When Al on Si's site next to Ga on Si's site in α-quartz SiO2 in P3221 is calculated with PBE0 (remark: the host may rearrange around Al_Si–Ga_Si(+1)), the binding energy (positive if they attract) (Al_Si(+1) + Ga_Si(0) → Al_Si–Ga_Si(+1)) is 0.77 eV.
We ran PBE0 on a complex of germanium on the lanthanum site and a hydrogen interstitial (Ge_La–H_i) in hexagonal lanthanum sesquioxide in #164 (remark: the host may rearrange around Ge_La–H_i(-2)) and found that its binding energy (positive if they attract) (Ge_La(-1) + H_i(-1) → Ge_La–H_i(-2)) is 0.24 eV.
We ran DFT (r2SCAN) on a complex of a substitutional antimony impurity and interstitial silicon (Sb_Si–Si_i) in diamond cubic elemental silicon and found that its binding energy (positive if they attract) (Sb_Si(+1) + Si_i(+2) → Sb_Si–Si_i(+3)) is -0.71 eV, its binding energy (positive if they attract) (Sb_Si(+1) + Si_i(+1) → Sb_Si–Si_i(+2)) is -0.26 eV and its binding energy (positive if they attract) (Sb_Si(+1) + Si_i(-1) → Sb_Si–Si_i(0)) is 0.22 eV.
We ran DFT (r2SCAN) on a complex of sulfur on the oxygen site and strontium on the hafnium site (S_O–Sr_Hf) in monoclinic hafnium(IV) oxide and found that its binding energy (positive if they attract) (S_O(+4) + Sr_Hf(-2) → S_O–Sr_Hf(+2)) is 2.89 eV, its binding energy (positive if they attract) (S_O(+2) + Sr_Hf(-2) → S_O–Sr_Hf(0)) is 1.68 eV and its binding energy (positive if they attract) (S_O(0) + Sr_Hf(-2) → S_O–Sr_Hf(-2)) is 0.49 eV.
When Mg on Zr's site next to Ti on Zr's site in monoclinic ZrO2 in P21/c is calculated with hybrid DFT (HSE06) (remark: the host may rearrange around Mg_Zr–Ti_Zr(+2); the host may rearrange around Mg_Zr(+1)), the binding energy (positive if they attract) (Mg_Zr(+1) + Ti_Zr(+1) → Mg_Zr–Ti_Zr(+2)) is -0.22 eV.
We ran hybrid DFT (HSE06) on a complex of sodium on the zinc site and silicon on the zinc site (Na_Zn–Si_Zn) in wurtzite zinc monoxide in #186 (remark: a level of Na_Zn may be missing) and found that its binding energy (positive if they attract) (Fermi level at the valence band's top) is 1.14 eV, its binding energy (positive if they attract) (Fermi level at mid-gap) is 1.14 eV, its binding energy (positive if they attract) (Fermi level at the conduction band's bottom) is 1.14 eV and its binding energy (positive if they attract) (between neutral defects) is 3.67 eV.
We ran PBE0 on Y on Al's site next to a vacancy of Al in alpha-Al2O3 in R-3c (remark: Y_Al–v_Al(+1) can rearrange into a lower defect; the host may rearrange around Y_Al–v_Al(+1); Y_Al–v_Al can rearrange into a lower defect; the host may rearrange around v_Al(+1); v_Al can rearrange into a lower defect) and found that its binding energy (positive if they attract) (Y_Al(0) + v_Al(+1) → Y_Al–v_Al(+1)) is 0.85 eV.
We ran hybrid DFT (HSE06) on a complex of magnesium on the hafnium site and scandium on the hafnium site (Mg_Hf–Sc_Hf) in monoclinic HfZrO4 (hafnium zirconate) in #7 (an ordered alloy) (remark: the host may rearrange around Mg_Hf–Sc_Hf(+2); the host may rearrange around Mg_Hf(+1); a lower state of Mg_Hf(+1) may be missing; the host may rearrange around Sc_Hf(+1)) and found that its binding energy (positive if they attract) (Fermi level at the host's own trapped hole's level) is 1.15 eV.
We ran DFT (r2SCAN) on B on Ge's site next to P on Si's site in zinc-blende SiGe in F-43m (an ordered alloy) (remark: P_Si(+1) can rearrange into a lower defect) and found that its binding energy (positive if they attract) (B_Ge(-1) + P_Si(+1) → B_Ge–P_Si(0)) is 0.23 eV.
When Si on Ga's site next to Si on In's site in CuAu-I ordered InGaAs2 in P-4m2 (an ordered alloy) is calculated with hybrid DFT (HSE06) (remark: Si_Ga–Si_In(+2) can rearrange into a lower defect), the binding energy (positive if they attract) (Fermi level at the valence band's top) is -0.31 eV, the binding energy (positive if they attract) (Fermi level at mid-gap) is -0.31 eV, the binding energy (positive if they attract) (Fermi level at the conduction band's bottom) is -0.31 eV and the binding energy (positive if they attract) (between neutral defects) is -0.31 eV.
We ran PBE0 on a complex of fluorine on the oxygen site and molybdenum on the indium site (F_O–Mo_In) in bixbyite diindium trioxide and found that its binding energy (positive if they attract) (F_O(+1) + Mo_In(+3) → F_O–Mo_In(+4)) is -1.13 eV, its binding energy (positive if they attract) (F_O(+1) + Mo_In(+2) → F_O–Mo_In(+3)) is -0.82 eV and its binding energy (positive if they attract) (F_O(+1) + Mo_In(+1) → F_O–Mo_In(+2)) is -0.48 eV.
We ran hybrid DFT (HSE06) on a complex of aluminum on the silicon site and a hydrogen interstitial (Al_Si–H_i) in zinc-blende carborundum (remark: Al_Si(0) may not be converged) and found that its binding energy (positive if they attract) (Fermi level at the valence band's top) is 0.96 eV and its binding energy (positive if they attract) (between neutral defects) is 3.19 eV.